First-principles data

non-crystalline In-Ga oxide of metal composition In:Ga = 1:5, Ga atom (neighbours O at 1.90, 1.91 and 1.93 Å; H at 1.54 Å; nearest metal Ga at 2.86 Å; 1.54 Å from the defect) at interstitial H (charge -1; as H on metal; nearest metals Ga at 1.5 Å, Ga at 3.0 Å, Ga at 3.0 Å, Ga at 3.2 Å and Ga at 3.3 Å) by r²SCAN ΔSCF (remark: not checked against measurements; a learned potential made the glass; usually not the lowest form at this charge; without the cell's charged background, about 0.2 eV higher per unit of positive charge) => EB(Ga 2p) − ⟨EB(Ga 2p, defect-free film)⟩ -0.17 eV
BaSnO₃ (Pm3̄m), cubic perovskite, uniaxial tensile stress along [111], all other stress components zero by RPBE (remark: not checked against measurements; in r2SCAN an instability sets in before the peak) => engineering tensile strain at peak stress 30 %
Pt(111)/monoclinic HfO₂(010)/Pt(111) stack, O atom (bonded to 3 Hf at 1.98 to 2.17 Å; 3.7 Å from the defect's centre; 4.4 Å into the monoclinic HfO2(010) from the electrode's outer plane) at C on O's site (1.3 Å outside the electrode's outer plane) in a stack by DFT (r2SCAN) (remark: one small model of the interface; atoms move off their sites) => ground-state Bader charge of O -1.32 e, change in the atom's electron count on creating its core hole, for bands within about 1 eV of the Fermi level 0.00
bare Mo(110), C atom (bonded to 2 C and Co, and to Mo of the surface) of intact adsorbed dicobalt hexacarbonyl tert-butylacetylene, coverage 0.65 per nm² by r²SCAN ΔSCF on r²SCAN+rVV10 geometries (remark: not checked against measurements; partly dissociated, with a bond stretched by over 18%) => core-level C 1s binding-energy shift (relative to C bonded to 2 C and 2 Co in gaseous CCTBA, after adding the adsorbate-free surface's work function) -2.31 eV, initial-state part of the C 1s shift (relative to C bonded to 2 C and 2 Co in gaseous CCTBA, after adding the adsorbate-free surface's work function) 0.07 eV, final-state (screening) part of the C 1s shift (relative to C bonded to 2 C and 2 Co in gaseous CCTBA, after adding the adsorbate-free surface's work function) -2.38 eV
Au, vacancy neighboring substitutional Re, ground-state configuration along the migration path by DFT-PBEsol (remark: this method missed its lab check) => minimum principal component of the elastic dipole tensor (positive = expansive) -10.3 eV, intermediate eigenvalue of the elastic dipole tensor (positive for lattice expansion) -9.9 eV, maximum eigenvalue of the elastic dipole tensor Pij (positive = expansive) -9.9 eV
(101) surface of α-cristobalite SiO₂ with 4.9 Q³ silanols per nm², reaction Zr-O-H* + Ti(OMe)4 → Zr-O-Ti(OMe)3* + MeOH (next cycle's ligand exchange; following O-H* + ZrCl4 → O-ZrCl3* + HCl and then O-ZrCl3* + H2O → O-ZrCl2(OH)* + HCl and then O-ZrCl2(OH)* + H2O → O-ZrCl(OH)2* + HCl and then O-ZrCl(OH)2* + H2O → O-Zr(OH)3* + HCl; the grafted Zr is bonded to one O and one OH of the surface), 1.63 nm² surface cell by r²SCAN+rVV10 => E_HOMO − E_vac of the slab after the reaction step with any gaseous product removed -6.94 eV, lowest unoccupied orbital energy of the slab on the vacuum scale after the step, once any gaseous product has left -2.31 eV, reaction-induced change in the cell's outward surface dipole, with any gaseous byproduct removed, relative to the surface before the step 0.46 e Å
SiO₂ on 4H-SiC(0001) and (000-1), O atom (bonded to 2 Si at 1.61 to 1.75 Å with an angle of 127°; 2.6 Å from the defect's centre; 0.8 Å into the amorphous SiO2 from the interface at the Si face (0001) of 4H-SiC) at a C vacancy (charge -2; 1.3 Å into the 4H-SiC from the interface at the Si face (0001) of 4H-SiC) in a stack by PBEsol ΔSCF on HSE06 geometries (remark: atoms' shifts narrowly missed their lab check; one small model of the interface) => change in the same atom's O 1s binding energy on introducing the defect -1.94 eV, O 1s binding-energy shift excluding final-state screening, vs. the same atom with no defect -1.61 eV, final-state contribution to the O 1s core-level shift relative to the same atom without the defect -0.33 eV
a-In–Ga–Zn–O with cation ratio In:Ga:Zn = 5:1:3, In atom (bonded to 6 O; 3.82 Å from the defect) at an O vacancy with one H 2.5 Å away (charge -1; as H on metal; the missing O was bonded to 3 In and 1 Zn; the metals nearest to the vacant site are In at 1.6 Å, In at 1.8 Å, Zn at 2.7 Å, In at 2.7 Å and In at 3.3 Å) by HSE06 on r²SCAN geometries (remark: such values missed their lab check, which had only other elements; a learned potential made the glass; metals trap two of the electrons, and in HSE06 such forms are almost never as stable as charge +1) => ¹¹⁵In quadrupole coupling C_Q (eQV_zz/h) -42 MHz